DFT results

Calculations on a (0001) slab of hexagonal close-packed Zn (7.0 Å thick) with PBE (remark: doubtful: the k-mesh, or the interpolation on it, may be too coarse) yield a density of states within about 0.2 eV of the Fermi level of 0.256 states/eV per atom.